Calculated properties

According to r2SCAN on HSE06 geometries, a nearest-neighbor Zn$_{\mathrm{Al}}$–V$_{\mathrm{Al}}$ pair in α-Al$_{2}$O$_{3}$ (charge -1, spin 3/2, about C1 symmetry, nucleus: O with 3 Al at 1.87 to 1.93 Å, 3.26 Å from the atom with the most spin) (remark: the ground state is unsure) has a ¹⁷O C$_{Q}$ of -11.2 MHz and a local spin population from Voronoi analysis of 0.695 electrons.
At the PBEsol on HSE06 geometries level, a nearest-neighbor N$_{\mathrm{O}}$–Zr$_{\mathrm{Hf}}$ pair in monoclinic HfO$_{2}$ (P2$_{1}$/c, No. 14) (charge 0, spin 1/2, on the O site with 3 Hf at a mean 2.08 Å, about C1 symmetry, nucleus: O with 1 Zr at 2.04 Å and 2 Hf at 2.05 to 2.15 Å, 2.79 Å from the atom with the most spin) (remark: this charge is never the stable one; the sign means little, as η is near 1) shows a ¹⁷O C$_{Q}$ of 0.71 MHz.
At the r2SCAN on HSE06 geometries level, a nearest-neighbor Ti$_{\mathrm{Mg}}$–V$_{\mathrm{O}}$ pair in MgO (Fm$\bar{3}$m, No. 225) (charge +1, spin 1/2, about C2v symmetry, nucleus: O with 1 Ti at 2.10 Å and 5 Mg at 2.11 to 2.13 Å, 2.1 Å from the atom with the most spin, mean of 2 alike) shows a ¹⁷O C$_{Q}$ of 0.83 MHz and a local spin population from Voronoi analysis of 0.041 electrons.
According to r2SCAN on HSE06 geometries, Cr on Ti's site in anatase TiO2 (I41/amd) (charge 0, spin 1, about C2v symmetry, nucleus: O with 1 Cr at 1.77 Å and 2 Ti at 2.04 Å, 1.77 Å from the atom with the most spin) has a ¹⁷O C$_{Q}$ of 1.41 MHz and a local spin population from Voronoi analysis of -0.086 electrons.
At the r2SCAN on HSE06 geometries level, Ni on Y's site in cubic Y2O3 (Ia-3) (charge -1, spin 1, on the Y site with 6 O at a mean 2.28 Å, about S6 symmetry, nucleus: O with 3 Y at 2.22 to 2.29 Å and 1 Ni at 2.24 Å, 2.24 Å from the atom with the most spin, mean of 6 alike) shows a ¹⁷O C$_{Q}$ of -2.59 MHz and a local spin population from Voronoi analysis of 0.044 electrons.
At the r2SCAN on HSE06 geometries level, a nearest-neighbor Ca$_{\mathrm{Ga}}$–Ti$_{\mathrm{Ga}}$ pair in beta-Ga$_{2}$O$_{3}$ (charge +1, spin 1/2, on the Ga site with 6 O at a mean 2.00 Å and the Ga site with 6 O at a mean 2.00 Å, about C1 symmetry, nucleus: O with 2 Ga at 1.91 to 2.07 Å and 1 Ca at 2.30 Å, with the most spin) shows a ¹⁷O C$_{Q}$ of -11.3 MHz and a local spin population from Voronoi analysis of 0.710 electrons.
At the r2SCAN on HSE06 geometries level, Si on Hf's site next to Si on Hf's site in HfZrO4 (Pc) (polar orthorhombic phase, Hf and Zr in alternate (001) planes, charge +1, spin 1/2, about C1 symmetry, nucleus: O with 1 Si at 1.81 Å and 2 Zr at 2.33 to 2.66 Å, with the most spin) (remark: a lower, rearranged state exists) shows a ¹⁷O C$_{Q}$ of -9.18 MHz and a local spin population from Voronoi analysis of 0.663 electrons.
At the r2SCAN on HSE06 geometries level, a nearest-neighbor Nb$_{\mathrm{Zr}}$–O$_{\mathrm{i}}$ pair in monoclinic O$_{2}$Zr (charge -2, spin 1/2, about C1 symmetry, nucleus: O with 1 Nb at 2.09 Å, 2 Zr at 2.09 to 2.17 Å and 2 O at 2.32 to 2.37 Å, part of the defect, 2.09 Å from the atom with the most spin) shows a ¹⁷O C$_{Q}$ of 1.96 MHz and a local spin population from Voronoi analysis of 0.029 electrons.
According to r2SCAN on HSE06 geometries, the S$_{\mathrm{O}}$ defect in hexagonal GeO$_{2}$ (charge +1, spin 1/2, about C1 symmetry, nucleus: O with 2 Ge at 1.75 to 1.76 Å, 2.94 Å from the atom with the most spin) (remark: a lower, rearranged state exists) has a ¹⁷O C$_{Q}$ of -6.90 MHz and a local spin population from Voronoi analysis of 0.049 electrons.
According to r2SCAN on HSE06 geometries, a nearest-neighbor Al$_{\mathrm{Si}}$–Sn$_{\mathrm{Si}}$ pair in quartz (O$_{2}$Si) (P3$_{2}$21, No. 154) (charge +1, spin 1, about C1 symmetry, nucleus: O with 1 Si at 1.61 Å and 1 Al at 1.67 Å, 2.83 Å from the atom with the most spin) (remark: HSE06, which gave the structure, may spread the hole too far) has a ¹⁷O C$_{Q}$ of -2.52 MHz and a local spin population from Voronoi analysis of 0.144 electrons.
According to r2SCAN on HSE06 geometries, a nearest-neighbor P$_{\mathrm{Si}}$–Y$_{\mathrm{Hf}}$ pair in hafnon (HfO$_{4}$Si) (charge -1, spin 1/2, about C1 symmetry, nucleus: O with 1 P at 1.68 Å and 2 Hf at 2.08 to 2.19 Å, 1.68 Å from the atom with the most spin) (remark: this charge is never the stable one) has a ¹⁷O C$_{Q}$ of -3.90 MHz and a local spin population from Voronoi analysis of 0.164 electrons.